Calculated properties

Within r²SCAN, ZrAlC2 [P4/mmm] is found to have a resistivity at 300 K of 29 μΩ cm.